First-principles data

| Crystal | Space group | Case | Theory | Remark | Result |
|---|---|---|---|---|---|
| Ba₃SiO₅ | I4/mcm | point defect Se(O) (next to 1 Si), 1 in 20 | BEEF-vdW | - | calculated largest energy gap near the Fermi level 3.689 eV; calculated energy of the lowest unoccupied state relative to the highest occupied state 3.689 eV |
| SnCs₂BrI₃ | Immm | neutral point defect V(Sn), 35-atom cell | LDA | doubtful | M_tot per cell 0.429 μB; maximum site-projected spin moment 0.052 μB |
| VNb₃Ta₄ | P4/mmm | point defect Pb(Nb) (14-fold site), 1 in 12 | LDA | - | near-Fermi-level density of states (DOS, window half-width ≈ 0.4 eV) 1.263 states/eV per atom |
| A15 IrNb₃ | - | point defect Na(Nb), 1 in 24 | r2SCAN | doubtful | substitution energy 3.22 eV |
| Tl₂MgCl₄ | C2/m | - | HISS | - | calculated band-gap energy 4.61 eV |
| RhMnHf₂(110) | Fm3̄m | 11.2 Å film | PBEsol | - | net magnetic moment μ 0.23 μB per atom |
| NaICl₂ | R3̄m | point defect Te(I), 1 in 7 | LDA | - | M_tot per cell 1 μB; maximum site-projected spin moment 0.335 μB |
| AlZn₂Ca₄ | R3̄m | point defect Si(Al), 1 in 4 | PET-OMAD-S (machine-learned potential) | - | substitution energy -0.39 eV |
| Ga₃InBa₂Ge₄ | P4̄m2 | neutral point defect V(Ge) (site 3 of 3), 30-atom cell, from the pure elements | PBEsol | - | E_form 0.87 eV |
| GaCu₂Ti₃(101) | P4/mmm | 10.8 Å film | LDA | doubtful: it includes the strain energy of another functional's geometry | γ_surf 2.30 J m-2 |
| Cr3Si | Pm-3n | Co substituting for Cr, 1 in 24 | PBEsol | - | substitution energy 0.69 eV |
| ZnNi₂V(110) | P4/mmm | 7.2 Å film | r2SCAN+rVV10 | - | near-Fermi-level density of states (DOS, window half-width ≈ 0.2 eV) 0.922 states/eV per atom |
| Co₈NbTa₂Ti | Pmm2 | - | WC | - | near-Fermi-level density of states (DOS, window half-width ≈ 0.4 eV) 1.513 states/eV per atom; spin polarisation near the Fermi level -14.60 %; maximum site-projected spin moment 0.510 μB |
| CoVTa | Ima2 | - | SOGGA11 | - | volume 14.7 Å3/atom |
| NiTiP(001) | Pnma | 6.9 Å film | WC | - | workfunction 3.34 eV |
| CoPSe | P2₁3 | - | r2SCAN+rVV10 | - | volume 14.4 Å3/atom |
| Mo₅Nb₇ | Cmmm | - | r2SCAN-L | - | near-Fermi-level density of states (DOS, window half-width ≈ 0.4 eV) 0.863 states/eV per atom |
| AgBO₂(001) | C2/c | 11.4 Å film | HSE03 | - | calculated band-gap energy 3.18 eV |
| IrRuCaSi₂ | I4̄m2 | - | r2SCAN | - | volume 16.8 Å3/atom |
| NiRhMg₄ | I422 | neutral point defect Ni(Mg), 24-atom cell, from the pure elements | AM05 | doubtful: it includes the strain energy of another functional's geometry | E_form 1.26 eV |
| Ta5W | P4/mmm | (110) surface, 6.9 Å film | PBEsol | - | γ_surf 2.79 J m-2 |
| AlGa₆P₃As₄ | Cm | point defect Pb(Ga) (site 3 of 6), 1 in 18 | r2SCAN | - | lattice parameter a 6.867 angstrom; unit cell dimension b 3.966 angstrom; lattice constant c 22.89 angstrom; average bond length at the dopant site (4 nearest neighbors) 2.723 angstrom; change in cell volume per atom 2.195 % |
| Nb₇Ta₂ | C2/m | - | r2SCAN+rVV10 | - | near-Fermi-level density of states (DOS, window half-width ≈ 0.4 eV) 1.338 states/eV per atom |
| BaLi₄As₂ | R3̄m | point defect Te(As), 1 in 14 | r2SCAN | - | substitution energy -0.16 eV |
| Co₂La₂Si | R3̄m | neutral point defect V(Si), 35-atom cell, from the pure elements | PET-OMAD-S (machine-learned potential) | doubtful: it relaxed to a cell whose proportions differ from the given one's by over 8% | E_form 3.58 eV |
| oP10-FeB₄ | - | point defect Cr(Fe), 1 in 8 | r2SCAN | - | near-Fermi-level density of states (DOS, window half-width ≈ 0.4 eV) 0.308 states/eV per atom |
| Mn₃Si(001) | Pmmn | 4.2 Å film | HSE06 | doubtful: the cells may differ in a second way, such as a distortion that only some of them made, so their differences needn't come from the stated change | near-Fermi-level density of states (DOS, window half-width ≈ 0.2 eV) 0.346 states/eV per atom; spin polarisation near the Fermi level 25.47 %; maximum site-projected spin moment 3.934 μB |
| In₆NP₄As | R3 | - | HSE06 | - | volume 24.0 Å3/atom |
| GaIn₅P₂As₄ | P3m1 | neutral point defect Ga(In) (site 2 of 5), 36-atom cell, from the pure elements | r2SCAN | - | E_form -0.17 eV |
| TiIrAl2 | I-4m2 | (100) surface, 7.8 Å film | PBEsol | - | workfunction 4.35 eV |
| NbB₂ | P3̄m1 | point defect Pb(Nb), 1 in 18 | r2SCAN+SOC | - | substitution energy 8.64 eV |
| SrAu3Sn2 | C2/m | - | PET-MAD-S 1.6 (machine-learned potential) | - | Hill shear modulus 9.39 GPa; isotropic Young's modulus in the Voigt–Reuss–Hill (VRH) scheme 26.65 GPa; polycrystalline Poisson's ratio ν (Hill average) 0.420; longitudinal wave velocity of the polycrystalline aggregate 2.497 km/s; v_t (polycrystal) 0.929 km/s; Debye temperature Θ_D from the average sound velocity 109.9 K |